First-principles data

r2SCAN+rVV10 run on one Zr atom on free-standing monolayer 1H-MoSe2 with O in place of one Se of the upper face, where it lands from above (remark: this method missed its lab check) finished: height above the sheet's mid-plane = 2.30 Å
ωB97M-V/SMD//B3LYP-D4 run on the second transition state in the aqueous oxidation of the Ge-Ge bond of Ge(OH)F2-GeH3 (a cluster model of germanium) by HO2⁻, 3 further explicit waters, etchant at 1 mol/L, multistep oxidation; at this point: Ge-O forms and O-O breaks (remark: probably too high, as this functional overestimates saddles with a long O-O bond) finished: Ge-Ge Wiberg bond order (bond to the leaving group) = 0.07, intrinsic atomic orbital charge on the central Ge = 1.06 e, intrinsic atomic orbital charge on the leaving Ge = 0.80 e, Ge-O Wiberg bond order (forming bond) = 0.46
HSE run on monoclinic ZrO2 (P21/c), Ni on Zr's site, net spin 1 μB at charge -1 and 2 μB at charge -2 (remark: such values missed their lab check) finished: relaxation energy (charge -1, from the geometry of charge -2) = 1.05 eV, Huang Rhys factor (charge -1, from the geometry of charge -2) = 21, effective phonon energy (charge -1, along the -1/-2 configuration coordinate) = 43 meV, relaxation energy (charge -2, from the geometry of charge -1) = 1.27 eV, Huang Rhys factor (charge -2, from the geometry of charge -1) = 28, effective phonon energy (charge -2, along the -1/-2 configuration coordinate) = 40 meV
harmonic transition-state theory on optB88-vdW//rev-vdW-DF2 run on the reaction HCOOH* → CHOH* + O* on Ir(111) precovered with 1.9 (MeCp) per nm², 1.61 nm² cell (remark: the same calculation in rev-vdW-DF2 missed its lab check on clean surfaces' barriers) finished: log10 of the forward rate constant in s⁻¹ (200 °C) = 4.1, log10 of the forward rate constant in s⁻¹ (300 °C) = 5.4, log10 of the forward rate constant in s⁻¹ (400 °C) = 6.4, log10 of the backward rate constant in s⁻¹ (300 °C, per site at unit coverages) = 7.2
rev-vdW-DF2 run on single Cl adatom on 1L-MoSe₂ (remark: not checked against measurements) finished: adsorption energy from the free atom (negative if bound) = -1.150 eV
HSE06 at r2SCAN's lattice run on zirconium orthosilicate (ZrSiO₄) (I4₁/amd), hydrogen-vacancy pair (Hᵢ–V_{O}), charge -3, C1 symmetry, local vibrational mode: the 2nd highest of 3 finished: harmonic wavenumber = 1225 cm-1
r²SCAN run on amorphous indium gallium zinc oxide with an atomic ratio of In:Ga:Zn = 2:3:1, O atom (bonded to 1 In and 2 Ga; to 1 In, 2 Ga and 1 Zn without the defect; 2.37 Å from the defect) at an O vacancy (charge +2; the missing O was bonded to 1 In and 2 Ga; nearest metals In at 1.9 Å, Ga at 2.5 Å, Ga at 2.6 Å, Ga at 3.0 Å and Ga at 3.3 Å) (remark: not checked against measurements; a learned potential made the glass; without the cell's charged background, about 0.2 eV higher per unit of positive charge; with the core hole its sign may differ) finished: initial-state O 1s binding-energy shift (relative to its element's mean in the defect-free film) = 0.25 eV, initial-state O 1s binding-energy shift (relative to the same atom without the defect) = 0.29 eV
PBEsol on HSE06 geometries run on alpha-Al2O3 (R-3c), C on O's site next to Mg on Al's site, charge 0, spin 1/2, about C1 symmetry, nucleus: Al with 6 O at 1.83 to 1.98 Å, 2.88 Å from the atom with the most spin (remark: the sign means little, as η is near 1) finished: quadrupole coupling eQVzz/h of ²⁷Al = 3.59 MHz
r²SCAN run on cubic calcium fluoride, hydrogen-lanthanum pair (Hᵢ–La_{Ca}), q = 0 (remark: such values missed their lab check, which had only other elements) finished: initial-state F 1s binding-energy shift from the perfect crystal (mean over 4 atoms 2.1 Å from the defect's centre) = 0.44 eV, initial-state Ca 2p binding-energy shift from the perfect crystal (mean over 2 atoms 3.0 Å from the defect's centre) = 0.13 eV, initial-state F 1s binding-energy shift from the perfect crystal (mean over 4 atoms 3.3 Å from the defect's centre) = 0.37 eV, initial-state F 1s binding-energy shift from the perfect crystal (mean over 3 atoms 3.4 Å from the defect's centre) = -0.04 eV, initial-state F 1s binding-energy shift from the perfect crystal (one atom 3.5 Å from the defect's centre) = -0.06 eV
r2SCAN+rVV10 on rescaled rev-vdW-DF2 geometries run on Nb_Ta in Ta(110) (site depth 2.2 Å) (remark: the same calculation in rev-vdW-DF2 missed its lab check on pure metals) finished: substitution energy (Nb taken from solid Nb, Ta returned to solid Ta) = 0.01 eV, segregation energy (from the like site 4.6 Å deep, negative if this site is favored) = 0.01 eV
HSE run on bixbyite indium sesquioxide (Ia3̄), osmium atom occupying an indium lattice site (Os_{In}), charge +3, spin 1, on the In site with 6 O at a mean 2.19 Å, about C2 symmetry, nucleus: In with 6 O at 2.08 to 2.43 Å, 3.43 Å from the atom with the most spin, mean of 2 alike (remark: the isotropic part lacks core polarization) finished: principal ¹¹⁵In hyperfine value (smallest in size) = 25.5 MHz, principal ¹¹⁵In hyperfine value (middle in size) = 25.9 MHz, principal ¹¹⁵In hyperfine value (largest in size) = 30.3 MHz
HSE06 (relaxed in HSE06) run on interstitial H in amorphous In-Ti oxide (In:Ti = 5:1) (remark: a learned potential made the glass; not checked against measurements; the RPA puts such levels lower in energy; single trapped electrons weren't searched, and may be lower in hybrids; some of its traps are shallow in r2SCAN, and may ionise in a larger cell) finished: standard deviation over sites of the transition level (+1/-1) = 0.20 eV, standard deviation over sites of the transition level (+1/-1, after any downhill hop at each charge) = 0.19 eV
HSE06-D3(BJ)//r2SCAN+rVV10 with a CCSD(T) cluster correction run on α-cristobalite SiO₂(101) with a surface chlorine density of 4.9 nm⁻², etch step (*O)3SiCl + HF(g) + H2O(g) → (*O)2SiClF + *OH + H2O(g) (HF breaking the Si-O back bond, with H2O as the proton's relay), 1.63 nm² surface cell (remark: r2SCAN+rVV10 missed its lab check on barriers; the product is barely a minimum) finished: reverse barrier (from the adsorbed products) = 0.01 eV
transition-state theory on RPBE with r2SCAN+rVV10's prefactor run on a single Mn adatom on Cu(110) under 1.5% of biaxial tension (remark: not checked against measurements) finished: rate per path of hopping in the second easiest direction (25 °C) = 4.8e-05 s⁻¹, rate per path of hopping in the second easiest direction (100 °C) = 0.12 s⁻¹, rate per path of hopping in the second easiest direction (250 °C) = 850 s⁻¹, rate per path of hopping in the second easiest direction (400 °C) = 120000 s⁻¹
PBEsol on HSE06 geometries run on ordered Hf₀.₅Zr₀.₅O₂ (Pc), strontium-nitrogen pair (Sr_{Hf}–N_{O}), polar orthorhombic phase, Hf and Zr in alternate (001) planes, charge +2, spin 1/2, on the O site with 2 Hf and 1 Zr at a mean 2.11 Å, about C1 symmetry, nucleus: N with 2 O at 1.32 to 1.35 Å, 1 Zr at 2.23 Å, 1 Sr at 2.53 Å and 1 Hf at 2.65 Å, part of the defect and with the most spin finished: isotropic ¹⁴N hyperfine coupling a = 19.8 MHz, axial ¹⁴N hyperfine coupling b (A∥ = a + 2b) = 30.0 MHz, quadrupole coupling eQVzz/h of ¹⁴N = 4.78 MHz, net spin on the atom (in its Voronoi cell) = 0.500 electrons
rev-vdW-DF2 on r2SCAN+rVV10 geometries run on organosilicate glass (SiCOH) with CH2 as a quarter of its bridges (modelled as Si32C16O48H32), reaction Si-O + CH3OH → Si-OCH3 + H-O of one molecule with one Si-O bond, at one 1.62 Å bond picked as typical, with the attacked Si bonded to 3 O and 1 C, and the leaving O to 2 Si at an angle of 143° to the bond (remark: barely checked against measurements; the glass is a bond-switching model; probably about 0.2 eV too low, to judge by coupled cluster on molecules; a higher saddle may lie on the way) finished: transition-state energy (relative to the free gas and the empty glass) = 1.67 eV, activation barrier (from the molecule's lowest state beside the bond) = 2.23 eV
optB86b-vdW on r2SCAN geometries run on zirconium disilicide (ZrSi₂) (Cmcm), potassium diffusion by exchange with a vacancy, replacing Si, paired with a vacancy on the Si sublattice, axis lengths c < a < b (remark: not checked against measurements; activation energies built on it missed their lab check) finished: migration barrier (along [100]) = 1.74 eV, upper bound on the migration barrier (within the (010) plane) = 1.77 eV, upper bound on the migration barrier (in all three dimensions) = 3.04 eV, top of the highest hop in which the guest moves (above the lowest guest-vacancy pair) = 1.74 eV
GGA-PBEsol run on InGaZnO₄ (amorphous, surface OH: 6.9 nm⁻²), band of the Ga-O stretch of OH bonded to Ga and Mo (one mode per cell) at the reacting site after the step O-H* + MoO2Cl2 → O-MoO2Cl* + HCl, cell area 1.2 nm² (remark: not checked against measurements; one small patch, and a learned potential made the glass; the product may have lower forms; rough, from few k-points) finished: infrared intensity (per cell, summed over both in-plane directions) = 110 km/mol
r²SCAN run on (110) surface of molybdenum, initially bare, with 3.6 fluorine atoms added per square nanometer, recoil ejection of F from the surface, outermost F atom with 3 F-Mo bonds to the surface, recoil along the outward surface normal, 0.84 nm² cell, 0 K (remark: this method missed its lab check on differences between elements' cohesive energies) finished: frozen-atom removal energy (to take neutral F far away with every atom frozen) = 5.41 eV
r2SCAN on HSE06 geometries run on disilicon dinitride oxide (Si₂N₂O) (Cmc2₁), boron-aluminum pair (B_{Si}–Al_{Si}), charge 0, spin 1, about C1 symmetry, nucleus: Si with 1 O at 1.62 Å and 3 N at 1.66 to 1.82 Å, 3.23 Å from the atom with the most spin (remark: the isotropic part lacks core polarization) finished: isotropic ²⁹Si hyperfine coupling a = 13.3 MHz, axial ²⁹Si hyperfine coupling b (A∥ = a + 2b) = -0.41 MHz
RPBE ΔSCF on r2SCAN+rVV10 geometries run on clean W(110) surface, Cl atom (bonded to 3 W of the surface) of the adsorbed product of the step AlCl3 → AlCl2* + Cl*, adsorbate coverage of 0.88 per nm² (remark: not checked against measurements; the product may have lower forms) finished: core-level Cl 2p3/2 binding-energy shift (relative to Cl bonded to Al in gaseous AlCl3, after adding the adsorbate-free surface's work function) = -2.03 eV
transition-state theory with Eckart tunneling on PW6B95-D3(BJ)//ωB97X-D3(BJ) (ωB97X-V for some structures) run on reaction of ReCl₅ with Si₂H₆ to form Re(SiH₃)Cl₄ and SiH₃Cl in the gas phase (remark: not checked against measurements; a lower saddle may exist; part of the path wasn't followed, so the barrier may be higher; strong spin-orbit coupling is left out) finished: log10 of the rate constant in cm³ molecule⁻¹ s⁻¹ (100 °C, high-pressure limit) = -24.7, log10 of the rate constant in cm³ molecule⁻¹ s⁻¹ (200 °C, high-pressure limit) = -22.6, log10 of the rate constant in cm³ molecule⁻¹ s⁻¹ (300 °C, high-pressure limit) = -21.2, log10 of the rate constant in cm³ molecule⁻¹ s⁻¹ (400 °C, high-pressure limit) = -20.2
rev-vdW-DF2//r2SCAN+rVV10 run on Re(0001) with a terrace F density of 3.8 per nm², etch step *ReF4 + *F → ReF5(g) (the Re is an adatom, and takes F from the terrace), 1.05 nm² surface cell (remark: not checked against measurements) finished: activation barrier = 0.88 eV, reverse barrier (from the adsorbed products) = 0.03 eV
RPBE//rev-vdW-DF2 run on the reaction AlH(CH3)* → Al(CH3)* + H* on Al/Cu-terminated θ-CuAl2(101) (remark: this method puts whole depositions too far uphill) finished: reaction energy (each species adsorbed separately) = -0.21 eV
ωB97M-V/C-PCM//B3LYP-D4 run on strained SiO₂ cluster model Si(OH)₂O(SiH₂O)₂ (ring), Si-O bond of Si(OH)₂-O, aqueous cleavage by HF with HCl, 1 M pre-complexed etchant, +3 explicit H2O, associative route (remark: this method missed its lab check; in ωB97M-V/SMD it lies below a neighboring minimum, so is no barrier from that side; the vibrations don't confirm a saddle) finished: Gibbs energy of the second transition state relative to the separated reactants (H transfer, 25 °C) = 52.2 kJ/mol
HSE run on a Si vacancy near the interface of SiO2 on Si0.75Ge0.25(110) strained to Si, 2.9 Å into the Si0.75Ge0.25 from interface 1, at a site bonded to 2 Ge + 2 Si (remark: one site in one model; its rebonding leaves an atom further out short of a bond; this method missed its lab check) finished: isotropic Ge-73 hyperfine coupling of the atom with the most spin (charge state +1) = -79.3 MHz
HSE run on 4H-SiC (P63mc), Be on Si's site next to Ge on Si's site, 4H polytype, charge -1, spin 1/2, on the hexagonal site of Si and the hexagonal site of Si, about C1 symmetry, nucleus: C with 3 Si at 1.85 to 1.86 Å, with the most spin finished: isotropic ¹³C hyperfine coupling a = 73.6 MHz, axial ¹³C hyperfine coupling b (A∥ = a + 2b) = 50.6 MHz, net spin on the atom (in its Voronoi cell) = 0.546 electrons, net s spin on the atom (in its PAW sphere) = 0.020 electrons, net p spin on the atom (in its PAW sphere) = 0.286 electrons
PBE0-D3(BJ) on r2SCAN+rVV10 geometries run on amorphous phase of Zr₂Al₂O₇, reaction Al-O + H2 → Al-H + H-O of one molecule with one Al-O bond, at one 1.81 Å bond between the attacked Al (bonded to 5 O) and the leaving O (bonded to 1 Al and 2 Zr, at 101° and 125° to the bond), selected for its low transition state (remark: not checked against measurements; a learned potential made the glass; the search is unsure in glasses with a metal) finished: energy of the molecule beside the bond before it reacts (relative to the free gas and the empty glass) = 0.46 eV
HSE run on interstitial H near the interface of ZrO2/SiO2 on Si(001), 2.1 Å into the amorphous SiO2 from interface 2, the first interface of SiO2 with ZrO2, bonded to 1 O at charge +1, bonded to 1 Zr at charge -1 (remark: one site in one model; this method missed its lab check; includes rebonding) finished: mass-weighted displacement ΔQ between the charge states (+1/-1) = 9.7 amu^½ Å
RPBE//rev-vdW-DF2 run on bond cleavage in adsorbed SiH₂I₂ yielding SiHI₂* + H* on the Mo/Si termination of tetragonal MoSi₂(110) (remark: not checked against measurements) finished: reaction energy (each species adsorbed separately) = 0.02 eV
PBE0-D3(BJ)/SMD//B3LYP-D4 run on the aqueous cleavage of the Zr-O bond of Zr(OH)3-OZr(OH)3 (a cluster model of ZrO2) by H3PO4, 3 further explicit waters, etchant at 1 mol/L, a path on which the metal first binds the new group (remark: this method missed its lab check; the metal has fewer neighbors than in many solids, so may react far more easily than its film; the metal may hold too few waters; ωB97M-V's barriers on metals are below measured ones; forms with a further bridge, which can be much lower, were left out) finished: Gibbs energy barrier at 25 °C (largest rise from the reactants or any minimum reached first, even off the path) = 51.5 kJ/mol, log10 of the Eyring rate per bond in s⁻¹ (25 °C, 1 mol/L of etchant) = 3.8
r²SCAN run on Ti substituting for Mo at the coincidence interface of tetragonal MoSi2(110) with bcc Ta(110), one solute atom per 1.06 nm², matched at 3:7 surface cells, rotated by 24.7°, Ta strained by 1.4% and -3.1% (remark: not checked against measurements; an idealized interface, with no sites tried inside the Ta; the conductor would break within itself first) finished: free-surface segregation energy from a substitutional site in bulk MoSi2 (negative if bound) (solute on the Ta fracture surface) = 1.53 eV